First-principles data

gamma'-molybdenum monocarbide in P6$_{3}$/mmc, #194 by r²SCAN-L => density of states within about 0.2 eV of the Fermi energy 0.365 states/eV per atom
Y6AlGaN2 in Fm-3m, +6.75% shear strain between [110] and [001] by DFT-PBEsol => density of states within about 0.2 eV of the Fermi energy 0.380 states/eV per atom, strain energy E$_{s}$ 19.31 meV/atom, shearing stress (τ) 4.385 GPa
hexagonal MgTa$_{2}$C in P6$_{3}$/mmc, #194 by DFT-PBEsol => density of states within about 0.2 eV of the Fermi energy 0.361 states/eV per atom, Hill shear modulus 91.68 GPa, aggregate Young's modulus Y (VRH) 228.6 GPa, elastic modulus C$_{11}$ 303.7 GPa, elastic modulus C$_{12}$ 128.2 GPa, elastic modulus C$_{13}$ 70.41 GPa
VNi6Sn in P4/mmm by DFT-PBEsol => density of states within about 0.2 eV of the Fermi energy 0.709 states/eV per atom, Hill shear modulus 95.03 GPa, aggregate Young's modulus Y (VRH) 247.9 GPa, elastic modulus C$_{11}$ 308.4 GPa, elastic modulus C$_{12}$ 163.0 GPa, elastic modulus C$_{13}$ 166.8 GPa
tetragonal Mg$_{5}$GaSn in P4/mmm, #123 by DFT-PBEsol => density of states within about 0.2 eV of the Fermi energy 0.301 states/eV per atom
L12 TiCo$_{3}$ in Pm$\bar{3}$m, #221, +0.75% equibiaxial strain in (001) by AM05+SOC => density of states within about 0.2 eV of the Fermi energy 1.227 states/eV per atom, highest spin moment of any atom 1.105 μ_B, magnitude of the largest atomic orbital magnetic moment 0.059 μ_B
tetragonal ZrSn$_{2}$Ga in I4/mmm, #139 by DFT-HSE06 => density of states within about 0.2 eV of the Fermi energy 0.533 states/eV per atom, ⟨v$_{F}$⟩ 4.948 10⁵ m/s, elastic modulus C$_{11}$ 84.20 GPa, elastic modulus C$_{12}$ 99.10 GPa, elastic modulus C$_{13}$ 68.41 GPa, elastic modulus C$_{33}$ 121.4 GPa
MnNi2Al3 in P4/mmm by DFT-PBEsol => density of states within about 0.2 eV of the Fermi energy 0.461 states/eV per atom, DOS spin polarization near E$_{F}$ -16.45 %, Hill shear modulus 80.34 GPa, aggregate Young's modulus Y (VRH) 206.9 GPa, elastic modulus C$_{11}$ 252.0 GPa, elastic modulus C$_{12}$ 105.1 GPa